Simulation summary

When a (110) slab of ZnSe (zinc selenide) (P4_2/mnm) (thickness t = 12.1 Å) is calculated with hybrid DFT (HSE06) (remark: doubtful: the cell's symmetry or starting geometry may have kept it from a lower structure), the E_vac − E_VBM is 5.10 eV. In the lab, ZnSe (F-43m) shows an ionisation energy of 6.82 eV ((110) face, photothreshold).

We ran revTPSS on the (110) surface of Li2SiO3 (Cmc21) (9.3 Å film) and found that its E_vac − E_VBM is 5.71 eV.

When an In3Al2P5(100) slab (C2) (thickness t = 18.1 Å) is calculated with DFT (PBEsol), the E_vac − E_VBM is 4.74 eV.

We ran SCAN+rVV10 on a sheet of InSiTe3 and found that its E_vac − E_VBM is 5.49 eV.

We ran DFT (PBEsol) on a (001) slab of CdTe (cadmium telluride) (Pnma) (thickness t = 15.3 Å) and found that its E_vac − E_VBM is 5.24 eV. As measured, CdTe (F-43m) has an ionisation energy of 5.8 eV.

We ran hybrid DFT (HSE06) on a Tl2HgBr4(001) slab (C2/m) (thickness t = 22.2 Å) and found that its E_vac − E_VBM is 6.41 eV.

When a free-standing 2D crystal of LuH2Br (R-3m) (2-layer-thick film) is calculated with HSEsol, the E_vac − E_VBM is 5.15 eV.

When a (100) slab of Sr3V2O8 (strontium orthovanadate) (C2) (thickness t = 8.7 Å) is calculated with DFT (r2SCAN), the E_vac − E_VBM is 6.11 eV.

We ran HSE12 on the (110) surface of Pb2SeTe (P4/nmm) (9.4 Å film) and found that its E_vac − E_VBM is 4.78 eV.

When the (001) surface of BaCrO4 (Cmcm) (11.9 Å film) is calculated with hybrid DFT (HSE06), the E_vac − E_VBM is 7.89 eV.

We ran sX-LDA on a free-standing 2D crystal of Mo2SeS3 (remark: doubtful) and found that its E_vac − E_VBM is 6.42 eV.

When a free-standing 2D crystal of SnWMoS6 (Cm) (1-layer) is calculated with HISS+SOC, the E_vac − E_VBM is 6.44 eV.

When a free-standing 2D crystal of As2Se3 (arsenic triselenide) (C2/m) (1-layer) is calculated with r²SCAN+rVV10, the E_vac − E_VBM is 5.22 eV.

We ran DFT (PBEsol) on a TaIrO4(100) slab (C2/m) (thickness t = 5.9 Å) and found that its E_vac − E_VBM is 6.41 eV.

We ran HSE12 on the (010) surface of BaSiTe3 (P-1) (7.7 Å film) and found that its E_vac − E_VBM is 5.72 eV.

When a SrHSBr(11-20) slab (P6_3mc) (thickness t = 11.7 Å) is calculated with DFT (LDA), the E_vac − E_VBM is 5.96 eV.